We ran rSCAN on tetragonal HfP2Ru2 (space group I4/mmm) and found that its average volume per atom is 14.5 A^3/atom.

When Mg2Ru2P (space group P4/mbm) is calculated with HSEsol, the N(E) within ~0.2 eV of E_F is 0.223 states/eV per atom.

We ran MACE-MPA-0 (machine-learned potential) on B3 beryllium telluride (uniaxial strain ∥ [001]: -1.5%) and found that its average volume per atom is 23.1 A^3/atom.

We ran r2SCAN meta-GGA on Al3InP3As (space group Pmm2) (remark: without LO-TO splitting) and found that its highest Γ-point phonon frequency is 438 cm-1.

When half-Heusler PdSbSc is calculated with HSE06 hybrid DFT, the computed E_g (direct) is 1.456 eV.

We ran v2-sregTM on orthorhombic AlAs5Ga2In2 (space group Imm2) and found that its computed VBM–CBM gap is 0.70 eV.

When tetragonal Ca2La4Pd3Pt3 (space group I4/mmm) is calculated with DFT-LDA (remark: doubtful: it includes the strain energy of another functional's geometry), the formation energy is -0.82 eV/atom.

When tetragonal NaPPtS4 (space group I4/mcm) (pressure: 1.5 GPa) is calculated with r2SCAN meta-GGA (remark: without LO-TO splitting), the highest Γ-point phonon frequency is 580 cm-1.

We ran PET-MAD-S 1.6 (machine-learned potential) on D022 NbPd3 (space group I4/mmm) (+1.8% shear deformation between [110] and [001]) (remark: without LO-TO splitting) and found that its highest Γ-point phonon frequency is 205 cm-1.

When cubic Al3Co4Ti (space group Im-3m) is calculated with PET-OMat-S (machine-learned potential), the average volume per atom is 12.0 A^3/atom.

We ran DFT-LDA on LiCaSb (space group P4/nmm) (remark: doubtful) and found that its m_e* is 0.19 mₑ.

When triclinic Al2N3P3Si2Sr2 (space group P1) is calculated with r2SCAN meta-GGA, the static dielectric constant κ is 13.7.

We ran PET-OMat-S (machine-learned potential) on triclinic NbNiRuW (space group P-1) and found that its highest phonon frequency at q = 0 for the cell used in the calculation is 250.8 cm-1.

When trigonal HfN3VZr (space group P3m1) is calculated with PET-OMat-S (machine-learned potential) (remark: not the ground state), the lowest zone-center optical phonon frequency (negative if imaginary) is 115.1 cm-1.

When Ti2Ru3In (space group P4/mmm) is calculated with r2SCAN meta-GGA, the phonon contribution to the basal-plane electrical resistivity at 300 K is 11.01 μΩ cm, the 300 K lattice-scattering resistivity along c is 14.89 μΩ cm, the electron-phonon interaction constant lambda is 0.215 and the 300 K electron mean free path is 13.52 nm.

We ran DFT-LDA on monoclinic CdF4N4Zn (space group C2/m) (remark: doubtful: it includes the strain energy of another functional's geometry) and found that its formation energy is -1.41 eV/atom.

We ran r2SCAN meta-GGA on tetragonal Co2In3Mn (space group P4/mmm) and found that its net magnetization is 0.91 μ_B/atom.

We ran HSE06 hybrid DFT on orthorhombic Ag10AuPt (space group Fmmm) and found that its formation energy is -0.02 eV/atom.

When rhombohedral AsB2Na6P3 (space group R3) is calculated with DFT (PBEsol), the static dielectric constant κ is 11.7.

We ran r2SCAN meta-GGA on LaIr2B2C (space group I4/mmm) and found that its formation energy is -0.66 eV/atom.

When rhombohedral InN4Sc2Y (space group R-3m) is calculated with PET-OMat-S+D3(BJ) (machine-learned potential), the elastic modulus C44 is 103.4 GPa, the VRH Poisson's ratio is 0.238, the polycrystalline P-wave velocity is 7.548 km s⁻¹, the polycrystalline transverse sound velocity is 4.425 km s⁻¹ and the Debye temperature from elastic constants is 631.5 K.

We ran EV93 on Hg2Te2Se3S (space group Cm) (+1.5% biaxial strain in the (001) plane) and found that its computed VBM–CBM gap is 0.56 eV.

When tetragonal Cu4IrRh (space group P4/mmm) is calculated with rev-vdW-DF2, the N(E) within ~0.2 eV of E_F is 0.985 states/eV per atom.

When rhombohedral Al2As2In3N3 (space group R3m) is calculated with HSE06 hybrid DFT (remark: doubtful), the N(E) within ~0.2 eV of E_F is 0.062 states/eV per atom.

When Zn2SeS (space group R3m) is calculated with HSE06 hybrid DFT (remark: doubtful: the cell may not be fully relaxed), the computed VBM–CBM gap is 0.69 eV.

When trigonal Na2P2Th (space group P-3m1) is calculated with RS-DDH, the computed VBM–CBM gap is 2.06 eV.

When monoclinic I4KNaTl2 (space group P2/m) (uniaxial strain ∥ [100]: +3%, transverse dimensions constant) is calculated with DFT-LDA, the computed E_g (direct) is 2.482 eV.

When trigonal C6MoSi4W (space group P3m1) is calculated with DFT (PBEsol) (remark: without LO-TO splitting), the highest Γ-point phonon frequency is 805 cm-1.

We ran r2SCAN meta-GGA on tetragonal AgCd2InS4 (space group I-42m) ((001)-plane biaxial strain: -1.5%) and found that its computed VBM–CBM gap is 1.16 eV.

We ran HISS on CaZnBr2 (space group R-3m) (on the lattice of CaHgBr2) and found that its computed VBM–CBM gap is 3.03 eV.

We ran r2SCAN meta-GGA on rhombohedral F6NiSr (space group R-3m) ((11-20)-plane biaxial strain: -1.5%) and found that its computed E_g (direct) is 2.173 eV.

When orthorhombic Ca2CoIn4Ni (space group Amm2) is calculated with DFT (PBEsol), the formation energy is -0.31 eV/atom.